CrFe5Si2 (space group I4/mmm) was studied in PET-OMat-S (machine-learned potential), where its G_VRH equals 102.0 GPa, its Young's modulus (Voigt–Reuss–Hill average) equals 257.1 GPa, its C11 equals 347.7 GPa, its C12 equals 59.93 GPa, its C13 equals 154.9 GPa and its C33 equals 196.3 GPa.
Within PET-OMat-S (machine-learned potential), PtAgSn6 (space group R-3) is found to have an average volume per atom of 25.7 Å³/atom.
413 MAX phase Ti₄AlN₃ (+2% (101̄0) biaxial strain) was studied in LDA+U, where its strain energy equals 11.55 meV/atom and its mean in-plane normal stress in the tension-positive convention equals 8.268 GPa.
RbPH (space group P1) was studied in RS-DDH, where its calculated direct gap E_g,dir equals 3.881 eV.
HgGeTe (space group C2/m) (at 1.5 GPa) was studied in HSE, where its calculated band gap equals 0.00 eV.
Cr₂Ru (space group Fd3̄m) (external pressure of 4.5 GPa) was studied in MN12-SX, where its density of states within about 0.2 eV of the Fermi energy equals 0.652 states/eV per atom.
Ba₂Fe₂O₅ (space group P4/mmm) (spiral order, spins rotating in 90° steps) was studied in r²SCAN, where its magnetic moment equals 0.00 μB per atom.
Mn₃Si (space group Pm3̄n) (antiferromagnetic order between adjacent (111) planes) was studied in r²SCAN (remark: doubtful: it includes the strain energy of another functional's geometry), where its energy difference ΔE with respect to the ferromagnetically initialised state equals -58.33 meV per Mn atom.
ScBiO₂ (space group R3̄m) (keeping the LuBiO₂ lattice) was studied in r²SCAN, where its calculated band gap equals 0.00 eV.
Ba3Hf2S7 (space group I4/mmm) was studied in HSE, where its calculated band gap equals 1.47 eV.
RbAsH₄ (space group C2) was studied in HSE, where its calculated band gap equals 2.67 eV.
Within MACE-MPA-0 (machine-learned potential), CoSnBiSb (space group Pm) is found to have a lowest optical-branch frequency at the BZ center (negative for an imaginary mode) of 24.02 cm-1.
Cu₃BrI₂ (space group Imm2) was studied in GFN1-xTB (tight binding), where its polycrystalline transverse sound velocity equals 1.735 km s⁻¹ and its Debye temperature Θ_D from the average sound velocity equals 191.6 K.
Within EAM (force field), FePtNi₄ (space group Cmmm) (biaxially strained by +4.5% in the (100) plane, cell otherwise fixed) is found to have a strain energy of 48.45 meV/atom and a mean in-plane normal stress in the tension-positive convention of 13.28 GPa.
Within PBEsol+DMFT, MgCoSn₂ (space group Cmcm) (keeping the MgIrSn₂ lattice) is found to have a maximum PM-phase persistent d-shell moment of 0.159 μB, a maximum equal-time d-shell moment of 1.372 μB and a QP mass enhancement of 1.303.
MnFeZn₄ (space group Immm) (+2.25% shear deformation between [100] and [001]) was studied in HSE, where its magnetic moment equals 1.07 μB per atom.
cubic Hf₃N₄ (space group I4̄3d) (-2.4% [111] uniaxial strain) was studied in r²SCAN, where its hole conductivity effective mass (directional harmonic mean) equals 0.528 m₀, its strain energy equals 5.716 meV/atom and its longitudinal stress in uniaxial tension (+) or compression (−) equals -7.131 GPa.
Within SCAN, Pb₃BiO₆ (space group R3̄) (remark: doubtful: it includes the strain energy of another functional's geometry) is found to have an E_form of -1.09 eV/atom.
Pt₃Ni (space group P4/mmm) (+0.8% [001] uniaxial strain) was studied in r²SCAN, where its magnetic moment equals 0.50 μB per atom.
1T-TiSe₂ (under uniaxial strain of +1.5% in the [112̄0] direction, other dimensions fixed) was studied in r2SCAN+D3(BJ), where its mean nearest-neighbor separation equals 2.545 angstrom, its shortest Se nearest-neighbour distance equals 2.545 angstrom and its maximum first-shell bond length around selenium equals 2.557 angstrom.
Within LDA, B₂NP (space group Pmma) (remark: doubtful: the gap is so narrow that the bands may be crossed or inverted) is found to have a calculated direct gap E_g,dir of 0.580 eV.
Within r²SCAN, AgGaS2 (space group P3m1) (on the lattice of AgAlS2) is found to have a bulk modulus of 92 GPa. When unstrained AgGaS2 (I-42d) is measured, the bulk modulus is 60 GPa (isothermal, static compression).
La₃Fe₂Ge₂ (space group Immm) was studied in r²SCAN, where its E_form equals -0.30 eV/atom.
ordered SnPbSe₀.₅Te₁.₅ (space group Cmmm) (external pressure of 1 GPa) was studied in r²SCAN, where its cell parameter a equals 8.953 angstrom, its unit cell dimension b equals 12.63 angstrom, its unit-cell parameter c equals 4.481 angstrom, its density equals 7.301 g cm⁻³, its mean nearest-neighbor separation equals 3.121 angstrom and its shortest Sn nearest-neighbour distance equals 3.105 angstrom.
La₂Er₂In₂O (space group I4/mmm) was studied in GGA-PBEsol, where its spin polarisation near the Fermi level equals -65.84 % and its maximum site-projected spin moment equals 2.498 μB.
NpAl₃ (space group Pm3̄m) was studied in optPBE-vdW, where its average volume per atom equals 19.4 Å³/atom.
Nb₂TiMo (space group P4/mmm) (keeping the Nb₂WMo lattice) was studied in HSE, where its density of states within about 0.2 eV of the Fermi energy equals 0.971 states/eV per atom and its average v_F equals 5.234 10⁵ m/s.
Within GGA-PBEsol, CrNi7 (space group Fm-3m) is found to have an average volume per atom of 10.6 Å³/atom.
CoAl2Sn2 (space group C2/m) was studied in LDA (remark: doubtful: it includes the strain energy of another functional's geometry), where its E_form equals -0.10 eV/atom.
NaNbWO₆ (space group P4̄2₁m) was studied in HSE, where its average volume per atom equals 12.4 Å³/atom.
Within rVV10, Mo₄ReS₉Te (space group Cm) (-2.4% (001) biaxial strain) is found to have a magnetic moment of 0.01 μB per atom.
KLaZr₂O₆ (space group Amm2) was studied in LDA, where its calculated direct gap E_g,dir equals 3.443 eV.